pristine p(2×2)-reconstructed Ge(100) with buckled dimers, Sn atom (in C6H18N3Sn; bonded to 3 N, and to Ge of the surface) of the adsorbed product of the step Sn(NMe2)4 → Sn(NMe2)3* + NMe2*, adsorbed at an areal density of 0.78/nm²
functional: HSE06 ΔSCF on r²SCAN+rVV10 geometries
remark: not checked against measurements; the product may have lower forms; less sure, as electrons probably drifted into a level that the hole pulls down
chemical shift of the Sn 3d5/2 binding energy relative to Sn bonded to 4 N in gaseous Sn(NMe2)4: 0.08 eV